DFT results

At the r2SCAN ΔSCF level, Hf_i in m-hafnium dioxide (charge 0, atom: O with 4 Hf at 2.08 to 2.30 Å, 3.2 Å from the defect) (remark: such values missed their lab check) shows a core-level O 1s binding-energy shift (relative to the same site in the perfect crystal) of -0.41 eV, a core-level O 1s binding-energy shift (relative to the mean over O's sites in the perfect crystal) of -0.17 eV, an initial-state part of the O 1s shift (relative to the same site in the perfect crystal) of -0.20 eV and a final-state (screening) part of the O 1s shift (relative to the same site in the perfect crystal) of -0.21 eV.